DFT results

## BaSn3S4 (space group Pm, no. 6)
PBEsol, with HSE06's band energies results
acoustic phonons' share of the holes' resistance, to the nearest 5%: 5 %
momentum relaxation time of holes: 13 fs
hole mobility from full matrix elements, along the best axis: 65 cm²/(V s)
size of the Seebeck coefficient with 10¹⁸ holes per cm³, by that model: 450 μV/K
holes' density-of-states mass on HSE06's bands: 0.96 mₑ
weighted hole mobility, the mobility times the density-of-states mass to the power 3/2: 40 cm²/(V s)

## Co2TaAl (space group Fm-3m, no. 225)
r²SCAN results
shear modulus: 121 GPa
Young's modulus: 305 GPa

## LiOH·H2O (space group C2/m)
HSE06 results
computed band gap: 6.62 eV

## Er4Ni3Si (space group Pmm2, no. 25)
r²SCAN results
bulk modulus: 87 GPa

## Hg6Si2O7 (space group C2/m, no. 12)
a photodiode's simulation (drift-diffusion, with HSE06's gap and AMSET on r2SCAN's bands) results
quantum efficiency at 248 nm: 100 %

## YAu8Al4(310) surface (space group I4/mmm, no. 139)
r²SCAN results
work function: 4.52 eV

## Ba2Zr7O16 (space group R-3)
r2SCAN+rVV10 results
largest acousto-optic figure of merit for longitudinal sound: 0.39 10⁻¹⁵ s³/kg
largest Brillouin figure n⁷p²/ρv: 28.9 10⁻⁹ m² s/kg
change of the mean refractive index with pressure: 0.25 10⁻³ per GPa
largest stress-optic coefficient: 5.01 per TPa

## Pt3Te2(11-23) surface (space group R32, no. 155)
r²SCAN results
surface energy: 0.71 J/m2

## magnesium gallium sulfide (space group R-3m, no. 166)
r2SCAN+rVV10 results
density: 3.36 g/cm³
energy above competing phases: 10 meV/atom
cohesive energy: 3.96 eV/atom

## InSe2 (space group P21/c)
Boltzmann equation in r2SCAN+rVV10 results
share of the lattice thermal conductivity that is tunnelling between modes at 300 K by the Boltzmann equation in r2SCAN: 8.02 %
ratio of the best direction's lattice thermal conductivity to the worst's at 300 K by the Boltzmann equation in r2SCAN: 4.84
lattice thermal conductivity in its worst direction at 300 K by the Boltzmann equation in r2SCAN: 0.63 W/(m K)
mean width of the phonons, as a share of their frequency, at 300 K by the Boltzmann equation in r2SCAN: 3.64 %
mean lattice thermal conductivity at 300 K by the Boltzmann equation in r2SCAN: 1.74 W/(m K)

## Zr4BN (space group Imma), (110) surface
r²SCAN results
surface energy: 1.72 J/m2

## AgGaGeSe4 (space group I-4, no. 82)
r2SCANh results
formation energy: -0.48 eV/atom